Simulation summary

Within transition-state theory on RPBE//r2SCAN+rVV10, the reaction SbH3(g) → SbH2* + H* (dissociative adsorption) at the two atoms of one dimer (bare Si and bare Si) on clean Si(001)-2×1 (2.36 nm² cell) (remark: r2SCAN+rVV10 missed its lab check on barriers; a lower path may exist) is found to have a log10 of the rate of crossing the barrier in s⁻¹ (from the gas at 1 Torr, per free site, 400 °C) of 1.1, a log10 of the rate of crossing the barrier in s⁻¹ (from the gas at 1 Torr, per free site, 600 °C) of 1.5, a log10 of the rate of crossing the barrier in s⁻¹ (from the gas at 1 Torr, per free site, 800 °C) of 1.7, a log10 of the rate of crossing the barrier in s⁻¹ (from the gas at 1 Torr, per free site, 1000 °C) of 1.9, a log10 of the rate constant of crossing the barrier in s⁻¹ (from the adsorbed state, 400 °C) of 9.4 and a log10 of the rate constant of crossing the barrier in s⁻¹ (from the adsorbed state, 600 °C) of 10.2.
Within transition-state theory on HSE06-D3(BJ)//r2SCAN+rVV10, the reaction AsH3(g) + H* → AsH2* + H2(g) (exchange with a surface group; the two bonds swap partners) at a surface Ge atom next to Ge on H-covered Si(001)-2×1 (surface supercell of 2.36 nm²) (remark: not checked against measurements) is found to have a log10 of the rate of crossing the barrier in s⁻¹ (from the gas at 1 Torr, per free site, 400 °C) of -9.6, a log10 of the rate of crossing the barrier in s⁻¹ (from the gas at 1 Torr, per free site, 600 °C) of -6.6, a log10 of the rate of crossing the barrier in s⁻¹ (from the gas at 1 Torr, per free site, 800 °C) of -4.7, a log10 of the rate of crossing the barrier in s⁻¹ (from the gas at 1 Torr, per free site, 1000 °C) of -3.3, a log10 of the rate constant of crossing the barrier in s⁻¹ (from the adsorbed state, 400 °C) of -2.1 and a log10 of the rate constant of crossing the barrier in s⁻¹ (from the adsorbed state, 600 °C) of 1.2.
Within transition-state theory on HSE06-D3(BJ)//r2SCAN+rVV10 with a ωB97M-V cluster correction, the etch step (*O)2SiF2 + FNO(g) → (*O)SiF3 + *ONO (FNO breaking the Si-O back bond) on α-quartz SiO2(0001) slab at a geminal hydroxyl coverage of 9.7 OH/nm² (in-plane cell area of 1.44 nm²) (remark: r2SCAN+rVV10 missed its lab check on barriers; a lower path may exist) is found to have a log10 of the rate of crossing the barrier in s⁻¹ (from the gas at 1 Torr, per free site, 25 °C) of -14.1, a log10 of the rate of crossing the barrier in s⁻¹ (from the gas at 1 Torr, per free site, 250 °C) of -7.9, a log10 of the rate of crossing the barrier in s⁻¹ (from the gas at 1 Torr, per free site, 600 °C) of -4.4, a log10 of the rate constant of crossing the barrier in s⁻¹ (from the adsorbed state, 25 °C) of -7.8, a log10 of the rate constant of crossing the barrier in s⁻¹ (from the adsorbed state, 250 °C) of 0.2 and a log10 of the rate constant of crossing the barrier in s⁻¹ (from the adsorbed state, 600 °C) of 4.4.